First-principles data

| Crystal | System | Functional | Remark | Defect level (-1/-2) above EV of a-La₂O₃ [eV] |
|---|---|---|---|---|
| an O vacancy near the interface of amorphous La2O3 on amorphous SiO2 | 6.0 Å into the amorphous SiO2 from interface 1, at a site bonded to 2 Si | TASK | one site in one model; a metastable level in HSE06; the same calculation in HSE06 missed its lab check | 4.08 |